We ran HSE06-D3(BJ)//r2SCAN+rVV10 on the etch step (*O)2SiF2 + HF(g) → (*O)SiF3 + *OH (HF breaking the Si-O back bond, with a neighbouring group of the surface as the proton's relay; once the site has reacted with 1 HF) on amorphous SiO2 with 4.1 OH per nm² (at a site where one Si atom starts bonded to F at 1.57, F at 1.58, O at 1.59, O at 1.61 Å, 1.45 nm² cell) (remark: r2SCAN+rVV10 missed its lab check on barriers; a lower path may exist; one patch of a glass that a learned potential made; one site of one small amorphous model; the surface is metastable, as it has a lower form) and found that its activation barrier (from the adsorbed state) is 2.12 eV, its transition-state energy (relative to the separated reactants) is 1.52 eV and its reverse barrier is 1.86 eV.
When the reaction SiH4(g) + Cl* → SiH3* + HCl(g) (exchange with a surface group; the two bonds swap partners) at a surface Si atom on Si(001) surface with a 2×1 surface unit cell and Cl termination (cell cross-section 2.36 nm² parallel to the surface) is calculated with ωB97M-V//r2SCAN+rVV10 with a CCSD(T) cluster correction (remark: not checked against measurements; other bonds change too), the activation barrier (from the adsorbed state) is 2.06 eV, the transition-state energy (relative to the separated reactants) is 1.93 eV and the reverse barrier (from the adsorbed products) is 1.29 eV.